HF-induced Si–O scission of Si(NH2)(OH)2-OSiH3 (SiON cluster model) in water, 3 further explicit waters, etchant at 1 mol/L, associative path | ωB97M-V/SMD//B3LYP-D4 (remark: this method missed its lab check; probably overstates the barrier, as another protonated group would leave first) | ΔG‡ component at 25 °C from the electronic energy in vacuum: 74.7 kJ mol⁻¹ | solvation contribution to the Gibbs free energy of activation (implicit solvent, 25 °C): 0.3 kJ mol⁻¹ | zero-point energy contribution to the Gibbs free energy of activation at 25 °C: -11.0 kJ mol⁻¹ | thermal correction to ΔH‡ at 25 °C (ZPE not included): -6.8 kJ mol⁻¹ | ΔG‡ − ΔH‡ at 25 °C (entropic term, −TΔS‡): 18.3 kJ mol⁻¹
Si-N bond breaking by H2O (H2SO4-assisted, aqueous, Si3N4 cluster model Si(NH2)3-N(SiH3)2), 3 further explicit waters, etchant at 1 mol/L, its parts already together, associative path | ωB97M-V/SMD//B3LYP-D4 (remark: this method missed its lab check; probably overstates the barrier, as another protonated group would leave first; ωB97M-V's Si-N barriers are far below those from measured etch rates) | ΔG‡ component at 25 °C from the electronic energy in vacuum: 181.1 kJ mol⁻¹ | solvation contribution to the Gibbs free energy of activation (implicit solvent, 25 °C): -81.2 kJ mol⁻¹ | zero-point energy contribution to the Gibbs free energy of activation at 25 °C: -10.6 kJ mol⁻¹ | thermal correction to ΔH‡ at 25 °C (ZPE not included): -1.9 kJ mol⁻¹ | ΔG‡ − ΔH‡ at 25 °C (entropic term, −TΔS‡): 1.9 kJ mol⁻¹
aqueous oxidation of the Ge-Si bond of GeH2(SiH3)-SiH3 (a cluster model of SiGe) by peracetic acid with HF, 3 further explicit waters, etchant at 1 mol/L, its parts already together, one-step oxidation | ωB97M-V/SMD//B3LYP-D4 (remark: this method missed its lab check; ωB97M-V's barriers for Ge and SiGe are far above those from measured etch rates) | ΔG‡ component at 25 °C from the electronic energy in vacuum: 83.7 kJ mol⁻¹ | solvation contribution to the Gibbs free energy of activation (implicit solvent, 25 °C): -19.9 kJ mol⁻¹ | zero-point energy contribution to the Gibbs free energy of activation at 25 °C: -1.9 kJ mol⁻¹ | thermal correction to ΔH‡ at 25 °C (ZPE not included): 2.2 kJ mol⁻¹ | ΔG‡ − ΔH‡ at 25 °C (entropic term, −TΔS‡): 46.9 kJ mol⁻¹
cleavage of the Al–O bond by aqueous F⁻ in the AlF2(H2O)-OAl(OH)2(H2O) cluster model of Al2O3, 3 further explicit waters, etchant at 1 mol/L, a path on which the metal first binds the new group | ωB97M-V/SMD//B3LYP-D4 (remark: this method missed its lab check; the metal has fewer neighbors than in many solids, so may react far more easily than its film; the metal may hold too few waters; ωB97M-V's barriers on metals are below measured ones; forms with a further bridge, which can be much lower, were left out) | ΔG‡ component at 25 °C from the electronic energy in vacuum: -23.1 kJ mol⁻¹ | solvation contribution to the Gibbs free energy of activation (implicit solvent, 25 °C): 59.7 kJ mol⁻¹ | zero-point energy contribution to the Gibbs free energy of activation at 25 °C: -1.0 kJ mol⁻¹ | thermal correction to ΔH‡ at 25 °C (ZPE not included): -3.2 kJ mol⁻¹ | ΔG‡ − ΔH‡ at 25 °C (entropic term, −TΔS‡): 6.1 kJ mol⁻¹
HCl attack on a NbO(OH)2-ONbO(OH)2 cluster representing Nb2O5 with Nb–O bond rupture in aqueous medium, 3 further explicit waters, etchant at 1 mol/L, its parts already together, a path on which the metal first binds the new group | ωB97M-V/SMD//B3LYP-D4 (remark: this method missed its lab check; the metal has fewer neighbors than in many solids, so may react far more easily than its film; the metal may hold too few waters; ωB97M-V's barriers on metals are below measured ones; forms with a further bridge, which can be much lower, were left out) | ΔG‡ component at 25 °C from the electronic energy in vacuum: -15.9 kJ mol⁻¹ | solvation contribution to the Gibbs free energy of activation (implicit solvent, 25 °C): 81.2 kJ mol⁻¹ | zero-point energy contribution to the Gibbs free energy of activation at 25 °C: -6.8 kJ mol⁻¹ | thermal correction to ΔH‡ at 25 °C (ZPE not included): -2.4 kJ mol⁻¹ | ΔG‡ − ΔH‡ at 25 °C (entropic term, −TΔS‡): 2.8 kJ mol⁻¹
Si–O scission (cluster: Si(CH3)(OH)2-OSi(OH)3, model for: low-k OSG, etchant: aq. OH⁻), 3 further explicit waters, etchant at 1 mol/L, associative path | ωB97M-V/SMD//B3LYP-D4 (remark: this method missed its lab check) | ΔG‡ component at 25 °C from the electronic energy in vacuum: 73.9 kJ mol⁻¹ | solvation contribution to the Gibbs free energy of activation (implicit solvent, 25 °C): -12.6 kJ mol⁻¹ | zero-point energy contribution to the Gibbs free energy of activation at 25 °C: -5.2 kJ mol⁻¹ | thermal correction to ΔH‡ at 25 °C (ZPE not included): -2.5 kJ mol⁻¹ | ΔG‡ − ΔH‡ at 25 °C (entropic term, −TΔS‡): 5.4 kJ mol⁻¹
HF attack on a Ga(OH)2(H2O)-PH2 cluster representing GaP with Ga–P bond rupture in aqueous medium, 4 further explicit waters, etchant at 1 mol/L, a path on which the metal first binds the new group | ωB97M-V/SMD//B3LYP-D4 (remark: this method missed its lab check; the metal has fewer neighbors than in many solids, so may react far more easily than its film; the metal may hold too few waters; ωB97M-V's barriers on metals are below measured ones) | ΔG‡ component at 25 °C from the electronic energy in vacuum: 112.6 kJ mol⁻¹ | solvation contribution to the Gibbs free energy of activation (implicit solvent, 25 °C): -25.6 kJ mol⁻¹ | zero-point energy contribution to the Gibbs free energy of activation at 25 °C: -15.4 kJ mol⁻¹ | thermal correction to ΔH‡ at 25 °C (ZPE not included): -1.5 kJ mol⁻¹ | ΔG‡ − ΔH‡ at 25 °C (entropic term, −TΔS‡): 3.2 kJ mol⁻¹
HF/AcOH-induced Ge–Si scission in GeH2(SiH3)-SiH3 (a cluster mimicking SiGe) in aqueous medium, 3 further explicit waters, etchant at 1 mol/L, its parts already together, direct path with no adduct | ωB97M-V/SMD//B3LYP-D4 (remark: this method missed its lab check; ωB97M-V's barriers for Ge and SiGe are far above those from measured etch rates) | ΔG‡ component at 25 °C from the electronic energy in vacuum: 158.5 kJ mol⁻¹ | solvation contribution to the Gibbs free energy of activation (implicit solvent, 25 °C): -33.7 kJ mol⁻¹ | zero-point energy contribution to the Gibbs free energy of activation at 25 °C: -8.0 kJ mol⁻¹ | thermal correction to ΔH‡ at 25 °C (ZPE not included): 3.9 kJ mol⁻¹ | ΔG‡ − ΔH‡ at 25 °C (entropic term, −TΔS‡): 46.5 kJ mol⁻¹
aqueous cleavage of the Ge-Si bond of Ge(OSiH3)(SiH3)2-SiH3 (a cluster model of SiGe under its native oxide) by F⁻, 3 further explicit waters, etchant at 1 mol/L, associative path | ωB97M-V/SMD//B3LYP-D4 (remark: this method missed its lab check; ωB97M-V's barriers for Ge and SiGe are far above those from measured etch rates) | ΔG‡ component at 25 °C from the electronic energy in vacuum: 13.8 kJ mol⁻¹ | solvation contribution to the Gibbs free energy of activation (implicit solvent, 25 °C): 74.0 kJ mol⁻¹ | zero-point energy contribution to the Gibbs free energy of activation at 25 °C: -3.7 kJ mol⁻¹ | thermal correction to ΔH‡ at 25 °C (ZPE not included): -3.3 kJ mol⁻¹ | ΔG‡ − ΔH‡ at 25 °C (entropic term, −TΔS‡): 64.0 kJ mol⁻¹
aqueous cleavage of the Si-H bond of Si(SiH3)3-H (a cluster model of silicon) by two HF, 3 further explicit waters, etchant at 1 mol/L, its parts already together, direct path with no adduct | ωB97M-V/SMD//B3LYP-D4 (remark: this method missed its lab check) | ΔG‡ component at 25 °C from the electronic energy in vacuum: 68.4 kJ mol⁻¹ | solvation contribution to the Gibbs free energy of activation (implicit solvent, 25 °C): -17.6 kJ mol⁻¹ | zero-point energy contribution to the Gibbs free energy of activation at 25 °C: -3.9 kJ mol⁻¹ | thermal correction to ΔH‡ at 25 °C (ZPE not included): 0.9 kJ mol⁻¹ | ΔG‡ − ΔH‡ at 25 °C (entropic term, −TΔS‡): 53.4 kJ mol⁻¹
the aqueous cleavage of the Si-N bond of Si(NHSiH3)2(OH)-NHSiH3 (a cluster model of silicon nitride) by HF2⁻, 3 further explicit waters, etchant at 1 mol/L, associative path | ωB97M-V/SMD//B3LYP-D4 (remark: this method missed its lab check; ωB97M-V's Si-N barriers are far below those from measured etch rates) | ΔG‡ component at 25 °C from the electronic energy in vacuum: -105.5 kJ mol⁻¹ | solvation contribution to the Gibbs free energy of activation (implicit solvent, 25 °C): 85.9 kJ mol⁻¹ | zero-point energy contribution to the Gibbs free energy of activation at 25 °C: 14.6 kJ mol⁻¹ | thermal correction to ΔH‡ at 25 °C (ZPE not included): -2.9 kJ mol⁻¹ | ΔG‡ − ΔH‡ at 25 °C (entropic term, −TΔS‡): 61.7 kJ mol⁻¹
aqueous cleavage of the Si-H bond of Si(SiH3)3-H (a cluster model of silicon) by HF2⁻ with NH4⁺, 3 further explicit waters, etchant at 1 mol/L, its parts already together, associative path | ωB97M-V/SMD//B3LYP-D4 (remark: this method missed its lab check) | ΔG‡ component at 25 °C from the electronic energy in vacuum: 65.6 kJ mol⁻¹ | solvation contribution to the Gibbs free energy of activation (implicit solvent, 25 °C): -24.0 kJ mol⁻¹ | zero-point energy contribution to the Gibbs free energy of activation at 25 °C: -2.8 kJ mol⁻¹ | thermal correction to ΔH‡ at 25 °C (ZPE not included): 2.6 kJ mol⁻¹ | ΔG‡ − ΔH‡ at 25 °C (entropic term, −TΔS‡): 47.4 kJ mol⁻¹
wet-etch step in which aqueous HF2⁻ breaks the Si-O bond of the SiO2 cluster model Si(OH)3-OSiH3, no further explicit waters, etchant at 1 mol/L, associative path | ωB97M-V/SMD//B3LYP-D4 (remark: this method missed its lab check; with so few waters the separated reactants lie too high, so the etchant seems too reactive) | ΔG‡ component at 25 °C from the electronic energy in vacuum: 29.6 kJ mol⁻¹ | solvation contribution to the Gibbs free energy of activation (implicit solvent, 25 °C): -2.9 kJ mol⁻¹ | zero-point energy contribution to the Gibbs free energy of activation at 25 °C: 1.2 kJ mol⁻¹ | thermal correction to ΔH‡ at 25 °C (ZPE not included): -3.3 kJ mol⁻¹ | ΔG‡ − ΔH‡ at 25 °C (entropic term, −TΔS‡): 11.1 kJ mol⁻¹
oxidative attack of H2O2 on the Si–Ge bond of the SiH(OH)2–GeH3 cluster model of SiGe in water, 3 further explicit waters, etchant at 1 mol/L, multistep oxidation | ωB97M-V/SMD//B3LYP-D4 (remark: this method missed its lab check; ωB97M-V's barriers for Ge and SiGe are far above those from measured etch rates) | ΔG‡ component at 25 °C from the electronic energy in vacuum: -16.6 kJ mol⁻¹ | solvation contribution to the Gibbs free energy of activation (implicit solvent, 25 °C): 51.9 kJ mol⁻¹ | zero-point energy contribution to the Gibbs free energy of activation at 25 °C: 4.0 kJ mol⁻¹ | thermal correction to ΔH‡ at 25 °C (ZPE not included): -3.4 kJ mol⁻¹ | ΔG‡ − ΔH‡ at 25 °C (entropic term, −TΔS‡): 59.1 kJ mol⁻¹
wet-etch step in which aqueous NH2O⁻ breaks the Ge-Si bond of the SiGe cluster model GeH2(SiH3)-SiH3, 3 further explicit waters, etchant at 1 mol/L, direct path with no adduct | ωB97M-V/SMD//B3LYP-D4 (remark: this method missed its lab check; ωB97M-V's barriers for Ge and SiGe are far above those from measured etch rates) | ΔG‡ component at 25 °C from the electronic energy in vacuum: 36.6 kJ mol⁻¹ | solvation contribution to the Gibbs free energy of activation (implicit solvent, 25 °C): 47.9 kJ mol⁻¹ | zero-point energy contribution to the Gibbs free energy of activation at 25 °C: -7.2 kJ mol⁻¹ | thermal correction to ΔH‡ at 25 °C (ZPE not included): 2.4 kJ mol⁻¹ | ΔG‡ − ΔH‡ at 25 °C (entropic term, −TΔS‡): 46.5 kJ mol⁻¹
attack of aqueous HF2⁻ on SiGe beneath its native oxide (modeled by the Ge(OSiH3)(SiH3)2-SiH3 cluster) with rupture of the Ge–Si bond, 3 further explicit waters, etchant at 1 mol/L, associative path | ωB97M-V/SMD//B3LYP-D4 (remark: this method missed its lab check; ωB97M-V's barriers for Ge and SiGe are far above those from measured etch rates) | ΔG‡ component at 25 °C from the electronic energy in vacuum: 34.8 kJ mol⁻¹ | solvation contribution to the Gibbs free energy of activation (implicit solvent, 25 °C): 56.7 kJ mol⁻¹ | zero-point energy contribution to the Gibbs free energy of activation at 25 °C: 0.6 kJ mol⁻¹ | thermal correction to ΔH‡ at 25 °C (ZPE not included): 0.6 kJ mol⁻¹ | ΔG‡ − ΔH‡ at 25 °C (entropic term, −TΔS‡): 52.9 kJ mol⁻¹
cleavage of the Mo–O bond by aqueous F⁻ in the MoO2(OH)-OMoO2OH cluster model of MoO3, 3 further explicit waters, etchant at 1 mol/L, a path on which the metal first binds the new group | ωB97M-V/SMD//B3LYP-D4 (remark: this method missed its lab check; the vibrations don't confirm a saddle; the metal has fewer neighbors than in many solids, so may react far more easily than its film; the metal may hold too few waters; ωB97M-V's barriers on metals are below measured ones; forms with a further bridge, which can be much lower, were left out) | ΔG‡ component at 25 °C from the electronic energy in vacuum: 46.0 kJ mol⁻¹ | solvation contribution to the Gibbs free energy of activation (implicit solvent, 25 °C): -16.1 kJ mol⁻¹ | zero-point energy contribution to the Gibbs free energy of activation at 25 °C: -4.7 kJ mol⁻¹ | thermal correction to ΔH‡ at 25 °C (ZPE not included): -3.0 kJ mol⁻¹ | ΔG‡ − ΔH‡ at 25 °C (entropic term, −TΔS‡): 5.3 kJ mol⁻¹
the aqueous cleavage of the Ge-H bond of GeH(GeH3)2-H (a cluster model of germanium) by HF with H3O⁺, 3 further explicit waters, etchant at 1 mol/L, its parts already together, direct path with no adduct | ωB97M-V/SMD//B3LYP-D4 (remark: this method missed its lab check; ωB97M-V's barriers for Ge and SiGe are far above those from measured etch rates) | ΔG‡ component at 25 °C from the electronic energy in vacuum: 65.9 kJ mol⁻¹ | solvation contribution to the Gibbs free energy of activation (implicit solvent, 25 °C): 14.2 kJ mol⁻¹ | zero-point energy contribution to the Gibbs free energy of activation at 25 °C: -1.2 kJ mol⁻¹ | thermal correction to ΔH‡ at 25 °C (ZPE not included): 2.5 kJ mol⁻¹ | ΔG‡ − ΔH‡ at 25 °C (entropic term, −TΔS‡): 50.4 kJ mol⁻¹
aqueous oxidation of the Ge-H bond of GeH(GeH3)2-H (a cluster model of germanium) by peracetic acid with HF, 3 further explicit waters, etchant at 1 mol/L, its parts already together, one-step oxidation | ωB97M-V/SMD//B3LYP-D4 (remark: this method missed its lab check; B3LYP-D4 and ωB97M-V disagree, so the saddle may be misplaced; probably too high, as this functional overestimates saddles with a long O-O bond; ωB97M-V's barriers for Ge and SiGe are far above those from measured etch rates) | ΔG‡ component at 25 °C from the electronic energy in vacuum: 99.6 kJ mol⁻¹ | solvation contribution to the Gibbs free energy of activation (implicit solvent, 25 °C): -21.6 kJ mol⁻¹ | zero-point energy contribution to the Gibbs free energy of activation at 25 °C: -4.8 kJ mol⁻¹ | thermal correction to ΔH‡ at 25 °C (ZPE not included): 2.9 kJ mol⁻¹ | ΔG‡ − ΔH‡ at 25 °C (entropic term, −TΔS‡): 47.2 kJ mol⁻¹
aqueous-phase hydrolysis of the Si-Ge linkage by water in the Si(GeH3)3-GeH3 cluster representing SiGe, 3 further explicit waters, in pure water, direct path with no adduct | ωB97M-V/SMD//B3LYP-D4 (remark: this method missed its lab check; rough, as its top isn't a saddle; ωB97M-V's barriers for Ge and SiGe are far above those from measured etch rates) | ΔG‡ component at 25 °C from the electronic energy in vacuum: 276.7 kJ mol⁻¹ | solvation contribution to the Gibbs free energy of activation (implicit solvent, 25 °C): -179.4 kJ mol⁻¹ | zero-point energy contribution to the Gibbs free energy of activation at 25 °C: -3.3 kJ mol⁻¹ | thermal correction to ΔH‡ at 25 °C (ZPE not included): 1.7 kJ mol⁻¹ | ΔG‡ − ΔH‡ at 25 °C (entropic term, −TΔS‡): 40.8 kJ mol⁻¹
Ge-H bond cleavage in Ge(SiH3)2F-H (SiGe cluster model) by aqueous HF2⁻, 3 further explicit waters, etchant at 1 mol/L, direct path with no adduct | ωB97M-V/SMD//B3LYP-D4 (remark: this method missed its lab check; ωB97M-V's barriers for Ge and SiGe are far above those from measured etch rates) | ΔG‡ component at 25 °C from the electronic energy in vacuum: 12.3 kJ mol⁻¹ | solvation contribution to the Gibbs free energy of activation (implicit solvent, 25 °C): 53.7 kJ mol⁻¹ | zero-point energy contribution to the Gibbs free energy of activation at 25 °C: -1.0 kJ mol⁻¹ | thermal correction to ΔH‡ at 25 °C (ZPE not included): 3.5 kJ mol⁻¹ | ΔG‡ − ΔH‡ at 25 °C (entropic term, −TΔS‡): 46.7 kJ mol⁻¹
the aqueous cleavage of the Si-Si bond of Si(OH)F2-SiH3 (a cluster model of silicon) by HF2⁻, 3 further explicit waters, etchant at 1 mol/L, associative path | ωB97M-V/SMD//B3LYP-D4 (remark: this method missed its lab check) | ΔG‡ component at 25 °C from the electronic energy in vacuum: 91.9 kJ mol⁻¹ | solvation contribution to the Gibbs free energy of activation (implicit solvent, 25 °C): -23.8 kJ mol⁻¹ | zero-point energy contribution to the Gibbs free energy of activation at 25 °C: -6.8 kJ mol⁻¹ | thermal correction to ΔH‡ at 25 °C (ZPE not included): -1.9 kJ mol⁻¹ | ΔG‡ − ΔH‡ at 25 °C (entropic term, −TΔS‡): 2.7 kJ mol⁻¹
aqueous cleavage of the Si-O bond of Si(OH)2-O in the ring Si(OH)2O(Si(OH)2O)3 (a cluster model of SiO2) by HF2⁻, 3 further explicit waters, etchant at 1 mol/L, associative path | ωB97M-V/SMD//B3LYP-D4 (remark: this method missed its lab check) | ΔG‡ component at 25 °C from the electronic energy in vacuum: -50.7 kJ mol⁻¹ | solvation contribution to the Gibbs free energy of activation (implicit solvent, 25 °C): 90.7 kJ mol⁻¹ | zero-point energy contribution to the Gibbs free energy of activation at 25 °C: 2.2 kJ mol⁻¹ | thermal correction to ΔH‡ at 25 °C (ZPE not included): -3.0 kJ mol⁻¹ | ΔG‡ − ΔH‡ at 25 °C (entropic term, −TΔS‡): 6.9 kJ mol⁻¹
aqueous oxidation of the Si-Si bond of SiF-Si across the dimer of a nine-atom cage cut from Si(100) and capped with H (a cluster model of silicon) by peracetic acid, 3 further explicit waters, etchant at 1 mol/L, multistep oxidation | ωB97M-V/SMD//B3LYP-D4 (remark: this method missed its lab check) | ΔG‡ component at 25 °C from the electronic energy in vacuum: 85.8 kJ mol⁻¹ | solvation contribution to the Gibbs free energy of activation (implicit solvent, 25 °C): -70.7 kJ mol⁻¹ | zero-point energy contribution to the Gibbs free energy of activation at 25 °C: -2.1 kJ mol⁻¹ | thermal correction to ΔH‡ at 25 °C (ZPE not included): 0.2 kJ mol⁻¹ | ΔG‡ − ΔH‡ at 25 °C (entropic term, −TΔS‡): 56.8 kJ mol⁻¹